{"compound": "TmRhSn", "space_group": "P-62m", "method": "r2SCAN", "wavelength (dip in reflectance) [nm]": 690, "reflectance (dip in reflectance) [%]": 43}
{"compound": "Al1 O7 Sb1 Sr3", "space_group": "I4mm", "method": "r2SCAN", "energy of formation [eV/atom]": -2.77}